Simulation summary

- SiO2 on Si0.75Ge0.25(110) with the in-plane lattice parameter of the Si0.75Ge0.25 fixed to that of Si, Si dangling bond (backed by three Si, a centre of the Pb family) near the interface, 0.9 Å into the Si0.75Ge0.25 from interface 1, total charge 0, reaction: Si-H → bare Si + H on a nearby anion: RPBE (remark: one path at one site in one model; the same calculation in HSE06 missed its lab check) E_TS − E_IS 1.86 eV
- cyclo[CCCH2CHCCHCHCH]* + * → cyclo[CCCHCHCCHCHCH]* + H* over Rh(100): rev-vdW-DF2 C-H bond length in the transition state (breaking bond) 1.57 Å, imaginary frequency of the transition state (magnitude, rigid slab) 790 cm⁻¹, Q_ads^TS (Bader, net) -0.60 e, zero-point energy contribution to the forward activation barrier -0.21 eV
- reaction Ru(EtCp)(dmpd)* → Ru(cyclo[C(CH2CH3)CCHCHCH])(dmpd)* + H* on Ru(10-15) precovered with 1.2 dmpd per nm², 1.69 nm² cell, dmpd: 2,4-dimethylpentadienyl: r2SCAN+rVV10//rev-vdW-DF2 (remark: the same calculation in rev-vdW-DF2 missed its lab check on clean surfaces' barriers) barrier height from the adsorbed reactant to the transition state 0.24 eV, TS energy vs. gas-phase reactant -2.45 eV
- cyclo[C(CH2CH3)CH2CH2CHCH](ads) on Ir(100): rev-vdW-DF2 net Bader charge of the adsorbate -0.11 e, ΔΦ upon adsorption (1 adsorbate per 1.19 nm²) -0.98 eV, highest-frequency harmonic mode of the adsorbate 3006 cm⁻¹
- As dangling bond backed by one each of As, Ga and In, with an O atom added, near the interface of Al2O3 on As-terminated In0.5Ga0.5As(001), 0.9 Å beneath the top (001) surface of In0.5Ga0.5As, As-terminated, in contact with Al2O3, interface 1: HSE (remark: one site in one model; the carrier is trapped on other atoms nearby; the site was built around H, so may be tight; a lower structure may be missing; the passivant also bonds to other atoms; not checked against measurements) detachment energy of oxygen as a free atom, with the charge state staying at 0 4.37 eV, energy gain upon attaching an isolated oxygen atom with the electron chemical potential at the VBM of In0.5Ga0.5As 5.31 eV
- O vacancy near the interface of amorphous HfO2 on one-layer MoS2, within a-HfO2, 5.0 Å beyond interface 2, first shell of 3 Hf: HISS (remark: one site in one model; one charge is only metastable; the defect moves or rebonds away from this site; not converged with the cell's size; a lower structure may be missing; the same calculation in HSE06 missed its lab check) (+2/+1) charge transition level above the VBM of monolayer MoS2 5.95 eV, (+2/0) charge transition level above the VBM of monolayer MoS2 4.46 eV
- bixbyite In2O3, palladium substituting for indium, In site with 6 O ligands, mean bond length 2.18 Å, net spin moment 0 μB when the charge is +1 and 1 μB when it is 0: HISS (remark: the carrier changes its orbital on the way; such barriers missed their lab check, and real ones can be far lower) Marcus activation energy for electron capture by the defect in charge state +1 0.02 eV
- Al2O3 layer on the (001) surface of silicon, O atom (bonded to 1 H at 0.98 Å and 2 Al at 1.86 to 1.93 Å; bonded to the added H; 2.3 Å into the amorphous Al2O3 from the interface) at an O vacancy with added 2 H (charge +2; 1.0 Å into the amorphous Al2O3 from the interface) in a stack: HSE06 ΔSCF (remark: atoms' shifts narrowly missed their lab check; one small model of the interface; includes a wider rearrangement of the stack; the passivant doesn't stay bonded at the defect) O 1s XPS peak shift toward higher binding energy from the average position inside the amorphous Al2O3 before the defect is introduced 2.10 eV
- hydroxylated α-Al2O3(0001), with 15.3 bridging OH per nm², Cl atom (in Cl2Ti; bonded to Ti; accepting an H bond from O; one of 2 alike) of the adsorbed product of the step O-H* + O-TiCl3* → (O)2TiCl2* + HCl (earlier: TiCl4 binds at O-H and loses Cl as HCl), coverage 0.73 per nm²: r2SCAN ΔSCF on r2SCAN+rVV10 geometries (remark: its lab check passed, but had no case like this; the product may have lower forms) Cl 2p3/2 core ionization energy (relative to the vacuum level of the surface with no adsorbate, calibrated using one experimental peak) 202.32 eV
- excess oxygen atom in a-Ti47N33O20, one cell, maximum saddle on the easiest long-range path, surrounding Ti at 1.93, 2.00, 2.08, 2.15 Å, zero-point energy excluded: r²SCAN (remark: not checked against measurements; an unconverged hop may be higher; exchange with the host's own atoms wasn't searched, and may be easier; for H in metallic glasses such barriers are mostly above the measured ones; a learned potential made the glass) activation energy of permeability (per atom, from triplet-state O2 gas) -2.15 eV
- Ga_Si near the Si3N4/GaN heterointerface on the polar faces, depth 4.0 Å in a-Si3N4 from interface 1 with the Ga face (0001) of GaN, site with 4 N neighbours: HSE (remark: one site in one model; a metastable level; the glass itself may hold the carrier; this method missed its lab check) thermodynamic charge-state transition energy (0/-1) from the valence band top of GaN 0.82 eV, thermodynamic transition level (0/-1), energy below the conduction band edge of GaN 2.39 eV, (0/-1) charge transition level above the VBM of amorphous Si3N4 0.41 eV, depth of the (0/-1) defect level below the conduction band edge of amorphous Si3N4 4.03 eV
- bare GaN(10-10), C atom (bonded to O and Mo; one of 5 alike) of intact adsorbed Mo(CO)6, coverage 1.01 per nm²: r2SCAN ΔSCF on r2SCAN+rVV10 geometries (remark: not checked against measurements; less sure, as electrons probably drifted into a level that the hole pulls down) C 1s CLS relative to the C bonded to O and Mo in gas-phase molybdenum hexacarbonyl -1.40 eV, final-state (screening) part of the C 1s shift (relative to C bonded to O and Mo in gaseous hexacarbonylmolybdenum) -1.92 eV
- exchange reaction In(CH3)3(g) + BBr3(g) → In(CH3)2Br(g) + BBr2CH3(g): CCSD(T)//ωB97X-D3(BJ) (remark: not checked against measurements) enthalpy of reaction at 298 K -126.8 kJ/mol
- cubic Ta [Im-3m], Cr in solid solution: RPBE on r2SCAN geometries (remark: the same calculation in r2SCAN missed its lab check) Q_int (equilibrium, from the most stable site) 3.43 eV
- one Zr atom on free-standing monolayer 1H-TaS2 with O in place of one S of the upper face: rev-vdW-DF2 (remark: not checked against measurements) E_b(top→bottom) through the sheet, referenced to the landing site 3.60 eV, crossing barrier from the lower face to the upper face, with the landed adatom as initial state 3.11 eV
- thermal AB-cycle ALD of Mo5Si3 (A = MoF5, B = SiH3CH3) on Si-terminated Mo5Si3(110), doses: 10 Pa for 2 s then 100 Pa for 10 s, with 5 s purges: a mean-field microkinetic model on optB88-vdW//rev-vdW-DF2 (worse than guessing on published processes) (remark: this model missed its lab check; growth from the precursor alone may be false; saturation is unsure, as dense layers rebuild the surface; unlimited, CVD-like growth from an endless supply of gas, off the film's composition, with solid C favoured; the outcome rests on a by-product's vapour pressure, which is very unsure) net Mo atom uptake per ALD cycle at 200 °C 0.18 atoms/nm², net Si atom uptake per ALD cycle at 200 °C 0.0096 atoms/nm²
- AlN with dual cation substitution by Ca (16.7%) and Si (16.7%) in the layered-hexagonal (h-BN-type) phase, layers held planar, in-plane lattice fixed to that of wurtzite (0001) at +1% biaxial strain, one Al32Ca8Si8N48 special quasirandom structure: r2SCAN+rVV10 (remark: not checked against measurements) energy relative to the wz film 425.5 meV per formula unit
- Al(Me-amd)Cl2 on NiAl(110) terminated by both Al and Ni, Me-amd: N,N'-dimethylacetamidinate: optB88-vdW//rev-vdW-DF2 (remark: the same calculation in rev-vdW-DF2 missed its lab check on binding energies) adsorption free energy in the harmonic approximation at 200 °C and 10 Pa -0.13 eV, adsorption free energy in the harmonic approximation at 300 °C and 10 Pa 0.18 eV
- c-[C(CO)CHCHCHCH]* + O* → c-[C(CO)CCHCHCH]* + OH* on Pt(111): rev-vdW-DF2 C-H bond length in the transition state (breaking bond) 1.47 Å, H-O bond length in the transition state (forming bond) 1.18 Å, imaginary frequency of the transition state (magnitude, rigid slab) 1192 cm⁻¹, Q_ads^TS (Bader, net) -0.56 e, zero-point energy contribution to the forward activation barrier -0.14 eV
- Si–Si bond cleavage in the silicon cluster model SiH3-SiH3 by HF in water, 1 extra explicit H2O, etchant concentration 1 mol/L, direct, adduct-free: r2SCAN-D4/SMD//B3LYP-D4 (remark: this method missed its lab check) relative Gibbs energy of the pre-reactive complex (25 °C, separated reactants as zero) 26.3 kJ/mol, G(product complex) − G(separated reactants) at 25 °C -57.1 kJ/mol
- homogeneous gas-phase silylation step NiCl2 + SiH2Cl2 → Ni(SiHCl2)Cl + HCl: ωB97X-D3(BJ) transition-state entropy relative to the separated reactants at 298 K and 1 bar for the triplet pathway -140.7 J/(mol K), ΔZPVE from separated reactants to the transition state on the triplet PES -5.9 kJ/mol
- the aqueous conversion of [Pt(SO4)(OH)(H2O)2]⁻ (square planar, singlet, ligand bound by 1 sulfuryl O) to [Pt(SO4)(OH)(H2O)]⁻ (square planar, singlet, ligand bound by 2 sulfuryl O), balanced by liquid water; ligand, in any protonation state: sulfate: PBE0-D3(BJ)/SMD//B3LYP-D4 with no outer waters (remark: not checked against measurements) ΔG°(25 °C) 9.5 kJ/mol
- alpha-cristobalite SiO2 (101) surface carrying 4.9 × 10¹⁴ single silanols/cm², band of the N-N stretch of NH2 bonded to N (one mode per cell) at the reacting site after the step O-MoCl4* + N2H4 → O-MoCl3(NHNH2)* + HCl (earlier: MoCl5 binds at O-H and loses Cl as HCl), cell area 1.6 nm²: r2SCAN+rVV10 (remark: the product may have lower forms) d_avg of the bonds involved in the stretching mode 1.332 Å, Cartesian interatomic force constant along the bond 35.1 eV/Å²
- cubic Al1 Mo3 [Pm-3n], free-standing wire, 0.42 nm across and running along [111],, modeled as a periodic Al2Mo6 cell of 8 atoms: r²SCAN (remark: partly reconstructed from the ideal cut; magnetic here, unlike the bulk, perhaps spuriously; another spin state competes) N(E_F) (with broadening, E_F within the gap) 0.0718 states/(eV atom)